Computed values

YBi5Sc2O12 in P1 by AM05 (remark: doubtful: it includes the strain energy of another functional's geometry) => Y3ScO6–Bi3ScO6 mixing energy (R-3 endmembers as reference) 7.854 meV/atom